Calculated properties

wurtzite AlN (space group P63mc), interstitial H next to interstitial H, charge -1, spin 1/2, about C3v symmetry, nucleus: Al with 4 N at 1.84 to 1.91 Å, 3.97 Å from the atom with the most spin, mean of 3 alike; HSE (remark: this charge is never the stable one); e²qQ/h of ²⁷Al: 2.81 MHz; η<sub>Q</sub>: 0.85; site spin magnetisation (Voronoi-cell integration): 0.015 electrons; N<sub>s</sub>↑ − N<sub>s</sub>↓ in the atom's PAW sphere: 0.005 electrons; p-projected spin magnetization within the atom's PAW sphere: 0.009 electrons; d-projected spin magnetization within the atom's PAW sphere: 0.002 electrons
α-alumina, As<sub>Al</sub>, charge -1, spin 1/2, about C3 symmetry, nucleus: Al with 6 O at 1.89 to 1.95 Å, 3.11 Å from the atom with the most spin; PBEsol on HSE06 geometries; e²qQ/h of ²⁷Al: 1.84 MHz; site spin magnetisation (Voronoi-cell integration): 0.000 electrons